[MS-B86bl] monoclinic Cd₂Si₂AsN₃ in C2 (remark: doubtful: it includes the strain energy of another functional's geometry): mixing enthalpy with respect to I-42d CdSiAs₂ and I-42d CdSiN₂ = 115.0 meV per atom
[HSE06] orthorhombic CdSiAsN in I2₁2₁2₁ (remark: doubtful: it includes the strain energy of another functional's geometry): mixing enthalpy with respect to I-42d CdSiAs₂ and I-42d CdSiN₂ = 199.7 meV per atom